Simulation summary

monoclinic HfO2, cobalt interstitial (Co_{i}), net spin 2 μB at charge +1 and 1 μB at charge 0, in a metastable form at charge 0 | DD-r²SCAN (remark: a lower electronic state was found; the host also self-traps holes; such values missed their lab check) | emission width at 0 K (hole capture at charge 0) 0.45 eV
4H-CSi (space group No. 186), tungsten interstitial (W_{i}), net spin 0 μB at charge +4 and 1 μB at charge +3 | HISS (remark: an unsure charge correction; such values missed their lab check) | emission width at 0 K (electron capture at charge +4) 0.39 eV